{"formula": "reaction Al(C2H5)2(acac)* → Al(C2H5)2* + acac* on Al/Cu-terminated θ-CuAl2(101)", "case": "acac: acetylacetonate", "xc": "rev-vdW-DF2", "remark": "the barrier may be far too high, as the path may not begin at the reactant's lowest pose; DFT didn't follow the whole path", "Al–O distance in the transition state, breaking bond [Å]": 1.81, "imaginary frequency of the transition state (magnitude, rigid slab) [cm-1]": 69, "net QTAIM charge on the adsorbate in the transition state [e]": -1.39, "ΔE_ZPE‡ for the forward reaction [eV]": -0.03}